First-principles data

bare Cu(110), HfCl4 adsorbed on a full inhibitor layer of aniline (bound by aniline → C6H6N* + ½ H2; 3.7 per nm²), 1.08 nm² cell, gas at 10 Pa by transition-state theory on rev-vdW-DF2//r2SCAN+rVV10 (remark: not checked against measurements; with estimated vibrations) -> log10 of the equilibrium fractional coverage by the intact molecule, ignoring reactions (250 °C) -9.2
amorphous HfO$_{2}$ surface with an OH density of 6.7 nm⁻², HfCl4 adsorbed on a full inhibitor layer of 1,2,4-triazole (bound by triazole + OH* → C2H2N3* + H2O; 4.2 per nm²), 1.19 nm² cell, gas at 10 Pa by transition-state theory on rev-vdW-DF2//r2SCAN+rVV10 (remark: not checked against measurements; one patch of a glass that a learned potential made; with estimated vibrations) -> log10 of the equilibrium fractional coverage by the intact molecule, ignoring reactions (250 °C) -2.2
clean (110) surface of tungsten, MoF6 adsorbed on a full inhibitor layer of ethanol (bound by EtOH → C2H5O* + ½ H2; 6.7 per nm²), 1.48 nm² cell, gas at 10 Pa by transition-state theory on optB88-vdW//r2SCAN+rVV10 (remark: not checked against measurements; it binds more strongly between the inhibitors; the adsorbed precursor is ionized, so this holds only at about one per cell; with estimated vibrations) -> log10 of the equilibrium fractional coverage by the intact molecule, ignoring reactions (400 °C) 0.0
amorphous SiO2 with 4.1 OH per nm², Si(NCO)4 adsorbed on a full inhibitor layer of (dimethylamino)trimethylsilane (bound by SiMe3(NMe2) + H* → SiC3H9* + C2H7N; 2.8 per nm²), 1.45 nm² cell, gas at 10 Pa by transition-state theory on optB88-vdW//r2SCAN+rVV10 (remark: not checked against measurements; one patch of a glass that a learned potential made; the slab has a lower form; with estimated vibrations) -> log10 of the equilibrium fractional coverage by the intact molecule, ignoring reactions (250 °C) -5.3
clean TiN(100) surface, bis(acetylacetonato)dioxomolybdenum adsorbed on a full inhibitor layer of butanethiol (bound by BuSH → C4H9S* + ½ H2; 5.6 per nm²), 1.78 nm² cell, gas at 10 Pa by transition-state theory on optB88-vdW//r2SCAN+rVV10 (remark: not checked against measurements; its electronic state is in doubt; the reference layer relaxed to a lower form; with estimated vibrations) -> log10 of the equilibrium fractional coverage by the intact molecule, ignoring reactions (250 °C) -7.6
clean (0001) surface of ruthenium, dimethylbis(methylcyclopentadienyl)hafnium adsorbed, 1.57 nm² cell, gas at 10 Pa by transition-state theory on rev-vdW-DF2//r2SCAN+rVV10 (remark: this method missed its lab check on desorption; the adsorbed molecule has a nearly broken bond) -> log10 of the equilibrium fractional coverage by the intact molecule, ignoring reactions (250 °C) 0.0
wurtzite-structure (B4) CoO(0001) with 5.7 bridging OH per nm², standing in for the native oxide of cobalt, tricarbonyl(trimethylenemethane)ruthenium adsorbed on a full inhibitor layer of (dimethylamino)trimethylsilane (bound by SiMe3(NMe2) + H* → SiC3H9* + C2H7N; 2.8 per nm²), 1.40 nm² cell, gas at 10 Pa by transition-state theory on optB88-vdW//r2SCAN+rVV10 (remark: not checked against measurements; this method nearly closes the oxide's gap; with estimated vibrations) -> log10 of the equilibrium fractional coverage by the intact molecule, ignoring reactions (250 °C) -9.6
Si0.5Ge0.5(100), with OH on each dimer's Si and H on its Ge, on alternate sides of the row, MoO2Cl2 adsorbed on a full inhibitor layer of (dimethylamino)trimethylsilane (bound by SiMe3(NMe2) + H* → SiC3H9* + C2H7N; 3.3 per nm²), less one molecule per cell,, 1.22 nm² cell, gas at 10 Pa by transition-state theory on HSE06-D3(BJ)//r2SCAN+rVV10 (remark: not checked against measurements; one random arrangement of the alloy; with estimated vibrations) -> log10 of the equilibrium fractional coverage by the intact molecule, ignoring reactions (400 °C) -6.8
amorphous Al$_{2}$O$_{3}$ surface with an OH density of 7.2 nm⁻², HfCl4 adsorbed on a full inhibitor layer of bis(dimethylamino)dimethylsilane (bound by SiMe2(NMe2)2 + H* → SiC4H12N* + C2H7N; 1.8 per nm²), 1.11 nm² cell, gas at 10 Pa by transition-state theory on optB88-vdW//r2SCAN+rVV10 (remark: not checked against measurements; one patch of a glass that a learned potential made; the slab has a lower form; with estimated vibrations) -> log10 of the equilibrium fractional coverage by the intact molecule, ignoring reactions (250 °C) -1.5
NH$_{2}$/NH-terminated amorphous Si$_{3}$N$_{4}$ (4.3 NH$_{2}$/nm², 4.3 NH/nm²), bis(ethylcyclopentadienyl)ruthenium adsorbed on a full inhibitor layer of pinacolborane (bound by HBpin + H* → BC6H12O2* + H2; 1.7 per nm²), 1.16 nm² cell, gas at 10 Pa by transition-state theory on ωB97M-V//r2SCAN+rVV10 (remark: not checked against measurements; one patch of a glass that a learned potential made; the slab has a lower form; with estimated vibrations) -> log10 of the equilibrium fractional coverage by the intact molecule, ignoring reactions (250 °C) -6.5